Simulation summary

HfPdGe (P-62m, No. 189) / r2SCAN meta-GGA / ρ_calc 11.75 g/cm^3 / ΔE vs. competing phases 37 meV per atom / E_coh 5.60 eV per atom / DOS(EF) 0.25 per eV per atom
KSiF5 (P42/mmc) / DFT (PBE) / ρ_calc 1.92 g/cm^3 / ΔE vs. competing phases 58 meV per atom / E_coh 4.69 eV per atom
Na3MgNbO5 (P-1), no spin / r2SCAN meta-GGA / ρ_calc 3.90 g/cm^3 / E_coh 5.07 eV per atom
RbLaS2 (R-3m, No. 166) / r2SCAN meta-GGA / ρ_calc 3.88 g/cm^3 / ΔE vs. competing phases -156 meV per atom / E_coh 4.83 eV per atom
KCr3S5 (P21/m, No. 11) / DFT (PBE) / ρ_calc 3.42 g/cm^3 / ΔE vs. competing phases -10 meV per atom / E_coh 4.04 eV per atom
Lu2NiTiO6 (R3, No. 146) / r2SCAN+U / ρ_calc 7.96 g/cm^3 / ΔE vs. competing phases 43 meV per atom
FeTh2N4 (I4/mmm, No. 139) / r2SCAN meta-GGA / ρ_calc 9.64 g/cm^3 / ΔE vs. competing phases 147 meV per atom / E_coh 6.24 eV per atom / DOS(EF) 0.45 per eV per atom
Ca2Zr3O8 (P21, No. 4) / r2SCAN meta-GGA / ρ_calc 4.72 g/cm^3 / ΔE vs. competing phases 42 meV per atom / E_coh 6.97 eV per atom
Mn3C (I-42m, No. 121) / r2SCAN meta-GGA / ρ_calc 7.38 g/cm^3 / ΔE vs. competing phases 194 meV per atom / E_coh 4.21 eV per atom / DOS(EF) 0.40 per eV per atom; vs lab value: Mn3C (Pnma): density 7.53 g/cm³ (X-ray)
double perovskite Cs2LiGdCl6 / r2SCAN+rVV10 / ρ_calc 3.76 g/cm^3 / ΔE vs. competing phases -27 meV per atom / E_coh 4.05 eV per atom
Cu(IO3)(OH) (Pnma, No. 62) / r2SCAN meta-GGA / ρ_calc 4.85 g/cm^3 / ΔE vs. competing phases -8 meV per atom / E_coh 3.29 eV per atom; vs lab value: density 4.77 g/cm³ (salesite)
NaMgMn2O4 (P-1, No. 2) / r2SCAN+U / ρ_calc 4.43 g/cm^3 / ΔE vs. competing phases 31 meV per atom
ErIr3B (Pm-3m, No. 221) / DFT (PBE) / ρ_calc 16.84 g/cm^3 / ΔE vs. competing phases 6 meV per atom / DOS(EF) 0.50 per eV per atom
PdS2Br6 (C2, No. 5) / r2SCAN+rVV10 / ρ_calc 3.81 g/cm^3 / ΔE vs. competing phases 69 meV per atom / E_coh 2.28 eV per atom
CsCuSe4 (P21, No. 4) / r2SCAN meta-GGA / ρ_calc 4.53 g/cm^3 / ΔE vs. competing phases 10 meV per atom / E_coh 2.95 eV per atom
TiOsSi (Ima2, No. 46) / r2SCAN meta-GGA / ρ_calc 10.35 g/cm^3 / ΔE vs. competing phases -106 meV per atom / E_coh 6.66 eV per atom / DOS(EF) 0.28 per eV per atom
Ti2Ni (I4/mcm, No. 140) / r2SCAN meta-GGA / ρ_calc 5.82 g/cm^3 / ΔE vs. competing phases 25 meV per atom / E_coh 4.93 eV per atom / DOS(EF) 1.18 per eV per atom
LiRa2OsO6 (Fm-3m, No. 225) / r2SCAN meta-GGA / ρ_calc 8.78 g/cm^3 / E_coh 5.15 eV per atom / DOS(EF) 0.31 per eV per atom
K2BaAu3Bi3 (P63/mcm, No. 193) / r2SCAN meta-GGA / ρ_calc 7.84 g/cm^3 / ΔE vs. competing phases 39 meV per atom / E_coh 2.85 eV per atom / DOS(EF) 0.76 per eV per atom
Hg3TeI2 (P1, No. 1) / rev-vdW-DF2 / ρ_calc 7.59 g/cm^3 / ΔE vs. competing phases 51 meV per atom
Ti3O4F3 (Pmmm, No. 47) / r2SCAN+rVV10 / ρ_calc 3.54 g/cm^3 / ΔE vs. competing phases 58 meV per atom / E_coh 6.34 eV per atom / DOS(EF) 0.26 per eV per atom
NaAg3In2 (P6mm, No. 183) / r2SCAN meta-GGA / ρ_calc 7.16 g/cm^3 / ΔE vs. competing phases 11 meV per atom / E_coh 2.53 eV per atom / DOS(EF) 0.25 per eV per atom
HoAlSn (Cmcm, No. 63) / r2SCAN meta-GGA / ρ_calc 7.41 g/cm^3 / ΔE vs. competing phases 62 meV per atom / DOS(EF) 0.34 per eV per atom
K2B3H11 (Cm, No. 8) / DFT (PBE) / ρ_calc 1.04 g/cm^3 / ΔE vs. competing phases 30 meV per atom / E_coh 3.14 eV per atom